{"formula": "HfZrO4", "sg": "Pc, no. 7", "case": "Au-for-Hf substitution, polar orthorhombic phase, Hf and Zr in alternate (001) planes, charge 0, spin 1/2, about C1 symmetry, nucleus: Zr with 7 O at 2.02 to 2.26 Å, 2.13 Å from the atom with the most spin", "xc": "DD-PBE0 on HSE06 geometries", "remark": "hardly checked against measurements for such a metal; the isotropic part is numerically unsure by about 3 MHz; the isotropic part lacks core polarization", "isotropic hyperfine parameter a for zirconium-91 [MHz]": 6.50}